Calculated properties

We ran DFT (LDA) on the (101) face of Cu1 Mg4 Ni1 (P4/mcc) (thickness t = 8.0 Å) and found that its work function is 3.86 eV.
When SrCa5O6 (C2/m) is calculated with DFT-HSE06, the mean distance from Ca to its 6 nearest neighbours is 2.424 Å.
We ran DFT-HSE06 on the (11-20) face of Cd2 S3 Te1 Zn2 (R3m) (thickness t = 10.1 Å) and found that its ionization potential is 5.79 eV.
When the (110) face of Bi1 Ru1 Sc2 (P4/mmm) (thickness t = 4.6 Å) is calculated with DFT-HSE06, the work function is 4.03 eV.
We ran DFT-r2SCAN on the (100) surface of ZrTi2GeO8 (Cmm2) (9.7 Å film) and found that its surface energy is 0.97 J/m².
When Ga2 Mg6 N1 (Fm-3m) is calculated with DFT-HSE06 (remark: doubtful: it includes the strain energy of another functional's geometry), the formation energy is -0.25 eV per atom.
We ran DFT-HSE06 on the (001) face of Ge1 Ti2 (I4/mmm) (thickness t = 14.3 Å) and found that its work function is 3.68 eV.
When the (10-11) surface of Ag7Cu2 (R-3) (8.3 Å film) is calculated with DFT-HSE06, the density of states within about 0.2 eV of the Fermi level is 0.236 states/eV per atom.